Relaxed structures from a DFT study of these cases:
- a 2-atom Mg cluster on Ti(0001)
- a single Mg adatom on Ti(0001)
- a 3-atom Mg cluster on Ti(0001)
- a 4-atom Mg cluster on Ti(0001)
- a 5-atom Mg cluster on Ti(0001)
- a 6-atom Mg cluster on Ti(0001)

They can include metastable forms and reference structures, such as a clean host or a free molecule. Learned potentials proposed many of the starting structures, and made any amorphous part.

A slab (Mg5Ti64, net moment 11.2 μB), relaxed in RPBE with the first 32 atoms held:
69
Lattice="11.8676 0 0 5.9338 10.2777 0 0 0 25.7376" pbc="T T F"
Ti 0 0 2.027
Ti 2.967 0 2.027
Ti 5.934 0 2.027
Ti 8.9 0 2.027
Ti 1.483 2.569 2.027
Ti 4.451 2.569 2.027
Ti 7.418 2.569 2.027
Ti 10.384 2.569 2.027
Ti 2.967 5.139 2.027
Ti 5.934 5.139 2.027
Ti 8.9 5.139 2.027
Ti 11.867 5.139 2.027
Ti 4.451 7.708 2.027
Ti 7.418 7.708 2.027
Ti 10.384 7.708 2.027
Ti 13.351 7.708 2.027
Ti 2.967 1.713 4.37
Ti 5.934 1.713 4.37
Ti 8.9 1.713 4.37
Ti 11.867 1.713 4.37
Ti 4.451 4.282 4.37
Ti 7.418 4.282 4.37
Ti 10.384 4.282 4.37
Ti 13.351 4.282 4.37
Ti 5.934 6.852 4.37
Ti 8.9 6.852 4.37
Ti 11.867 6.852 4.37
Ti 14.835 6.852 4.37
Ti 7.418 9.421 4.37
Ti 10.384 9.421 4.37
Ti 13.351 9.421 4.37
Ti 16.318 9.421 4.37
Ti 1.566 2.594 6.738
Ti 13.379 7.705 6.729
Ti 5.85 0.003 6.812
Ti 9.033 0.035 6.8
Ti 7.394 2.432 6.779
Ti 10.278 2.646 6.755
Ti 11.841 5.064 6.768
Ti 5.83 5.189 6.779
Ti 8.982 5.193 6.764
Ti 14.786 5.151 6.78
Ti 16.32 7.729 6.85
Ti 5.941 10.147 6.772
Ti 2.939 0.031 6.892
Ti 4.455 2.578 6.881
Ti 7.428 7.614 6.888
Ti 10.324 7.746 6.853
Ti 11.857 1.678 8.75
Ti 7.406 4.265 8.793
Ti 11.915 6.868 8.922
Ti 13.378 9.487 8.861
Ti 13.273 4.242 9.023
Ti 14.817 6.86 9.012
Ti 5.96 1.734 9.111
Ti 2.893 1.752 9.144
Ti 8.914 1.76 9.111
Ti 4.397 4.312 9.062
Ti 5.914 6.81 9.129
Ti 7.415 9.387 9.066
Ti 10.414 9.417 9.124
Ti 16.305 9.421 9.133
Ti 10.354 4.258 9.16
Ti 8.957 6.757 9.153
Mg 11.904 2.7 11.332
Mg 8.446 4.044 11.375
Mg 13.394 8.123 11.356
Mg 14.534 5.108 11.484
Mg 11.26 5.783 11.55

A slab (Mg6Ti64, net moment 10.5 μB), relaxed in PBEsol with the first 32 atoms held:
70
Lattice="11.6044 0 0 5.8022 10.0497 0 0 0 25.1666" pbc="T T F"
Ti 0 0 1.982
Ti 2.901 0 1.982
Ti 5.802 0 1.982
Ti 8.703 0 1.982
Ti 1.45 2.512 1.982
Ti 4.352 2.512 1.982
Ti 7.253 2.512 1.982
Ti 10.154 2.512 1.982
Ti 2.901 5.025 1.982
Ti 5.802 5.025 1.982
Ti 8.703 5.025 1.982
Ti 11.604 5.025 1.982
Ti 4.352 7.537 1.982
Ti 7.253 7.537 1.982
Ti 10.154 7.537 1.982
Ti 13.055 7.537 1.982
Ti 2.901 1.675 4.273
Ti 5.802 1.675 4.273
Ti 8.703 1.675 4.273
Ti 11.604 1.675 4.273
Ti 4.352 4.187 4.273
Ti 7.253 4.187 4.273
Ti 10.154 4.187 4.273
Ti 13.055 4.187 4.273
Ti 5.802 6.7 4.273
Ti 8.703 6.7 4.273
Ti 11.604 6.7 4.273
Ti 14.506 6.7 4.273
Ti 7.253 9.212 4.273
Ti 10.154 9.212 4.273
Ti 13.055 9.212 4.273
Ti 15.956 9.212 4.273
Ti 2.758 0.015 6.599
Ti 5.913 0.088 6.622
Ti 4.351 2.373 6.601
Ti 1.482 2.546 6.611
Ti 7.128 2.601 6.637
Ti 10.195 2.561 6.561
Ti 14.446 5.003 6.592
Ti 5.882 5.123 6.635
Ti 10.183 7.447 6.601
Ti 12.996 7.548 6.603
Ti 14.576 9.935 6.598
Ti 8.708 4.969 6.678
Ti 11.624 5.02 6.674
Ti 4.389 7.529 6.701
Ti 7.282 7.586 6.722
Ti 17.374 9.997 6.717
Ti 8.663 1.655 8.58
Ti 4.396 4.15 8.615
Ti 10.134 9.223 8.585
Ti 2.901 1.674 8.807
Ti 11.579 1.686 8.765
Ti 8.759 6.701 8.838
Ti 14.489 6.663 8.762
Ti 13.059 9.207 8.809
Ti 5.802 1.687 8.945
Ti 10.181 4.147 8.865
Ti 7.245 4.165 8.92
Ti 13.064 4.159 8.935
Ti 5.803 6.685 8.918
Ti 11.63 6.725 8.958
Ti 15.889 9.226 8.987
Ti 7.288 9.255 8.98
Mg 9.707 2.045 11.062
Mg 3.337 4.826 11.12
Mg 10.188 8.108 11.109
Mg 1.351 2.179 11.228
Mg 13.449 7.68 11.228
Mg 11.568 5.068 11.371

A slab (Mg6Ti64, net moment 10.4 μB), relaxed in PBEsol with the first 32 atoms held:
70
Lattice="11.6044 0 0 5.8022 10.0497 0 0 0 25.1666" pbc="T T F"
Ti 0 0 1.982
Ti 2.901 0 1.982
Ti 5.802 0 1.982
Ti 8.703 0 1.982
Ti 1.45 2.512 1.982
Ti 4.352 2.512 1.982
Ti 7.253 2.512 1.982
Ti 10.154 2.512 1.982
Ti 2.901 5.025 1.982
Ti 5.802 5.025 1.982
Ti 8.703 5.025 1.982
Ti 11.604 5.025 1.982
Ti 4.352 7.537 1.982
Ti 7.253 7.537 1.982
Ti 10.154 7.537 1.982
Ti 13.055 7.537 1.982
Ti 2.901 1.675 4.273
Ti 5.802 1.675 4.273
Ti 8.703 1.675 4.273
Ti 11.604 1.675 4.273
Ti 4.352 4.187 4.273
Ti 7.253 4.187 4.273
Ti 10.154 4.187 4.273
Ti 13.055 4.187 4.273
Ti 5.802 6.7 4.273
Ti 8.703 6.7 4.273
Ti 11.604 6.7 4.273
Ti 14.506 6.7 4.273
Ti 7.253 9.212 4.273
Ti 10.154 9.212 4.273
Ti 13.055 9.212 4.273
Ti 15.956 9.212 4.273
Ti 8.704 0.011 6.587
Ti 5.859 0.059 6.605
Ti 4.353 2.373 6.579
Ti 10.148 2.526 6.589
Ti 8.682 4.954 6.608
Ti 5.924 5.094 6.578
Ti 14.361 5.116 6.619
Ti 10.233 7.497 6.616
Ti 5.845 10.023 6.573
Ti 2.799 0.028 6.673
Ti 1.551 2.62 6.662
Ti 7.182 2.552 6.68
Ti 11.582 5.03 6.717
Ti 4.315 7.406 6.666
Ti 7.187 7.614 6.679
Ti 13.057 7.564 6.714
Ti 4.317 4.209 8.474
Ti 11.646 1.661 8.664
Ti 8.701 6.703 8.699
Ti 10.151 9.226 8.689
Ti 15.992 9.192 8.673
Ti 8.738 1.662 8.822
Ti 10.108 4.157 8.82
Ti 13.07 9.277 8.814
Ti 2.951 1.703 8.94
Ti 5.809 6.639 8.935
Ti 7.23 9.234 8.941
Ti 5.762 1.742 8.974
Ti 7.18 4.186 8.971
Ti 13.04 4.188 8.962
Ti 11.574 6.729 8.971
Ti 14.503 6.72 8.97
Mg 4.85 3.982 11.027
Mg 10.629 2.475 11.164
Mg 8.765 5.35 11.169
Mg 14.755 9.661 11.171
Mg 11.356 9.801 11.164
Mg 7.507 2.365 11.41

A slab (Mg6Ti64, net moment 9.9 μB), relaxed in r2SCAN+rVV10 with the first 32 atoms held:
70
Lattice="11.712 0 0 5.856 10.1429 0 0 0 25.4" pbc="T T F"
Ti 0 0 2
Ti 2.928 0 2
Ti 5.856 0 2
Ti 8.784 0 2
Ti 1.464 2.535 2
Ti 4.392 2.535 2
Ti 7.32 2.535 2
Ti 10.248 2.535 2
Ti 2.928 5.072 2
Ti 5.856 5.072 2
Ti 8.784 5.072 2
Ti 11.712 5.072 2
Ti 4.392 7.607 2
Ti 7.32 7.607 2
Ti 10.248 7.607 2
Ti 13.176 7.607 2
Ti 2.928 1.691 4.313
Ti 5.856 1.691 4.313
Ti 8.784 1.691 4.313
Ti 11.712 1.691 4.313
Ti 4.392 4.226 4.313
Ti 7.32 4.226 4.313
Ti 10.248 4.226 4.313
Ti 13.176 4.226 4.313
Ti 5.856 6.762 4.313
Ti 8.784 6.762 4.313
Ti 11.712 6.762 4.313
Ti 14.64 6.762 4.313
Ti 7.32 9.297 4.313
Ti 10.248 9.297 4.313
Ti 13.176 9.297 4.313
Ti 16.104 9.297 4.313
Ti 2.817 0.024 6.731
Ti 5.949 0.057 6.72
Ti 4.381 2.429 6.742
Ti 1.488 2.57 6.737
Ti 10.26 2.57 6.653
Ti 14.61 5.05 6.679
Ti 10.273 7.532 6.704
Ti 13.141 7.614 6.715
Ti 14.7 10.061 6.734
Ti 7.245 2.607 6.751
Ti 5.908 5.135 6.757
Ti 8.791 5.07 6.788
Ti 11.753 5.076 6.774
Ti 4.425 7.605 6.81
Ti 7.37 7.637 6.841
Ti 17.537 10.103 6.822
Ti 10.229 9.326 8.739
Ti 8.758 1.679 8.766
Ti 4.428 4.199 8.788
Ti 11.663 1.717 8.876
Ti 10.284 4.206 8.945
Ti 14.644 6.705 8.883
Ti 13.165 9.275 8.947
Ti 2.912 1.704 8.989
Ti 5.865 1.686 9.045
Ti 13.216 4.21 9.032
Ti 8.845 6.773 9.014
Ti 11.744 6.794 9.036
Ti 7.359 4.222 9.057
Ti 5.867 6.77 9.064
Ti 7.322 9.348 9.124
Ti 16.047 9.284 9.135
Mg 9.852 2.369 11.256
Mg 3.242 4.872 11.304
Mg 10.408 8.149 11.285
Mg 12.981 2.257 11.389
Mg 13.558 7.672 11.363
Mg 11.671 5.135 11.511

A slab (Mg6Ti64, net moment 13.1 μB), relaxed in RPBE with the first 32 atoms held:
70
Lattice="11.8676 0 0 5.9338 10.2777 0 0 0 25.7376" pbc="T T F"
Ti 0 0 2.027
Ti 2.967 0 2.027
Ti 5.934 0 2.027
Ti 8.9 0 2.027
Ti 1.483 2.569 2.027
Ti 4.451 2.569 2.027
Ti 7.418 2.569 2.027
Ti 10.384 2.569 2.027
Ti 2.967 5.139 2.027
Ti 5.934 5.139 2.027
Ti 8.9 5.139 2.027
Ti 11.867 5.139 2.027
Ti 4.451 7.708 2.027
Ti 7.418 7.708 2.027
Ti 10.384 7.708 2.027
Ti 13.351 7.708 2.027
Ti 2.967 1.713 4.37
Ti 5.934 1.713 4.37
Ti 8.9 1.713 4.37
Ti 11.867 1.713 4.37
Ti 4.451 4.282 4.37
Ti 7.418 4.282 4.37
Ti 10.384 4.282 4.37
Ti 13.351 4.282 4.37
Ti 5.934 6.852 4.37
Ti 8.9 6.852 4.37
Ti 11.867 6.852 4.37
Ti 14.835 6.852 4.37
Ti 7.418 9.421 4.37
Ti 10.384 9.421 4.37
Ti 13.351 9.421 4.37
Ti 16.318 9.421 4.37
Ti 10.412 2.611 6.732
Ti 2.843 0.021 6.777
Ti 6.015 0.074 6.773
Ti 4.451 2.47 6.781
Ti 1.505 2.606 6.773
Ti 7.318 2.634 6.801
Ti 8.897 5.11 6.835
Ti 11.891 5.146 6.831
Ti 14.798 5.121 6.763
Ti 5.988 5.214 6.819
Ti 10.406 7.633 6.762
Ti 13.301 7.718 6.767
Ti 14.898 10.189 6.777
Ti 4.479 7.716 6.863
Ti 7.448 7.754 6.883
Ti 5.907 10.231 6.879
Ti 8.876 1.706 8.83
Ti 10.367 9.424 8.818
Ti 4.474 4.255 8.884
Ti 2.954 1.723 9.012
Ti 11.855 1.73 8.975
Ti 14.815 6.83 8.977
Ti 13.338 9.413 8.999
Ti 5.933 1.711 9.114
Ti 7.435 4.255 9.108
Ti 10.412 4.265 9.051
Ti 13.367 4.257 9.107
Ti 5.93 6.851 9.113
Ti 8.953 6.858 9.05
Ti 11.886 6.888 9.143
Ti 16.258 9.442 9.189
Ti 7.445 9.46 9.184
Mg 10.02 2.23 11.335
Mg 3.28 5.02 11.418
Mg 10.437 8.226 11.382
Mg 1.399 2.31 11.486
Mg 13.697 7.871 11.485
Mg 11.848 5.206 11.635
